DFT results

We ran optB88-vdW on Cu3PS4 (space group I-42m) (remark: doubtful: it includes the strain energy of another functional's geometry) and found that its ΔH_f is -0.37 eV/atom.
We ran r2SCAN meta-GGA on Sr3FeRuO8 (space group R3m) (remark: doubtful) and found that its ΔH_f is -2.12 eV/atom.